When SrZnGa (space group P63/mmc) is calculated with DFT (PBEsol) (remark: doubtful: it relaxed to a cell whose proportions differ from the given one's by over 8%), the elastic constant C33 is 29.76 GPa, the elastic constant C44 is 29.98 GPa, the Poisson's ratio (Hill average) is 0.272, the longitudinal speed of sound in a polycrystal is 3.506 km/s, the transverse speed of sound in a polycrystal is 1.964 km/s and the elastic Debye temperature is 225.7 K.

We ran r2SCAN meta-GGA on tetragonal BaGa$_{3}$Mg (space group I$\bar{4}$m2) and found that its elastic constant C33 is 78.43 GPa, its elastic constant C44 is 46.18 GPa, its Poisson's ratio (Hill average) is 0.211, its longitudinal speed of sound in a polycrystal is 4.215 km/s, its transverse speed of sound in a polycrystal is 2.552 km/s and its elastic Debye temperature is 292.5 K.

When hexagonal InPdTi (space group P$\bar{6}$2m) is calculated with HSE06 hybrid DFT, the elastic constant C33 is 164.5 GPa, the elastic constant C44 is 49.68 GPa, the Poisson's ratio (Hill average) is 0.333, the longitudinal speed of sound in a polycrystal is 4.844 km/s, the transverse speed of sound in a polycrystal is 2.426 km/s and the elastic Debye temperature is 313.6 K.

When rhombohedral AuV$_{6}$ (space group R$\bar{3}$) is calculated with DFT (PBEsol), the elastic constant C33 is 283.8 GPa, the elastic constant C44 is 54.86 GPa, the Poisson's ratio (Hill average) is 0.355, the longitudinal speed of sound in a polycrystal is 5.663 km/s, the transverse speed of sound in a polycrystal is 2.682 km/s and the elastic Debye temperature is 377.3 K.